{"formula": "W", "sg": "Pm-3n, No. 223", "case": "P_{i} center, energetically preferred site, P with 5 neighboring W", "xc": "DFT (r2SCAN)", "d_min(P-W) [Å]": 2.23, "d(P–nearest ideal W site) [Å]": 1.79}